Calculated properties

Formula; System; Theory; IAO-derived charge on the vanadium atom [e]; Mean IAO charge of the coordinated chlorine atoms [e]; IAO group charge averaged over the water ligands [e]; Average OH ligand charge (IAO) [e]; net atomic charge of the most positive H from IAO population analysis [e]; Atomic spin population of vanadium
[VCl2(OH)2(H2O)2]- in aqueous media; octahedral, triplet; ωB97M-V/SMD//B3LYP-D4 with no outer waters; 1.30; -0.72; 0.12; -0.55; 0.428; 1.99